DFT results

Within HSE06, boron- and yttrium-codoped wurtzite AlN, with 12.5% and 12.5% of cation sites occupied, respectively (stress-free, one quasi-random Al36B6Y6N48 cell) (remark: the same calculation in r2SCAN+rVV10 missed its lab check) is found to have a k_t^2 of 9.2 %.